Calculated properties

monoclinic KVMoO₆ [Cc] was studied in GGA-PBEsol, where its net magnetic moment equals 0.00 μB/atom. Within HSE, cubic LiBaF₃ [Pm3̄m] is found to have a net magnetic moment of 0.00 μB/atom. Within r²SCAN, orthorhombic Ba₃SrSn₃Si [Amm2] is found to have a net magnetic moment of 0.00 μB/atom. cubic PtSbS [P2₁3] was studied in r2SCAN+rVV10, where its net magnetic moment equals 0.00 μB/atom. monoclinic KHBr₄ [Cm] was studied in r²SCAN, where its net magnetic moment equals 0.00 μB/atom. Within r2SCAN+rVV10, cubic Rb₂NiCl₆ [Fm3̄m] is found to have a net magnetic moment of 0.00 μB/atom. Within r²SCAN, orthorhombic LiPdGaGe [Pbam] is found to have a net magnetic moment of 0.00 μB/atom. monoclinic Sr₃OI₃Cl [P2₁/m] was studied in r2SCAN+rVV10, where its net magnetic moment equals 0.00 μB/atom. hexagonal Ac₃MgAlS₇ [P6₃] was studied in r²SCAN, where its net magnetic moment equals 0.00 μB/atom. tetragonal PdCu₂H₂ [I4/mmm] was studied in r²SCAN, where its net magnetic moment equals 0.00 μB/atom. Within r²SCAN, tetragonal Zr₃Zn [I4/mmm] is found to have a net magnetic moment of 0.00 μB/atom. Sr2AlSn5 [P4/mmm] was studied in r²SCAN, where its net magnetic moment equals 0.00 μB/atom. rhombohedral Mn₂Cu₄InAl [R3̄m] was studied in r²SCAN, where its net magnetic moment equals 0.98 μB/atom. Cu3In3Se4Br4 [P-4] was studied in r2SCAN+rVV10, where its net magnetic moment equals 0.00 μB/atom. rhombohedral In₃Te₄ [R3̄m] was studied in r2SCAN+rVV10, where its net magnetic moment equals 0.00 μB/atom. NaAgAs2Te4 [R-3m] was studied in r2SCAN+rVV10, where its net magnetic moment equals 0.00 μB/atom.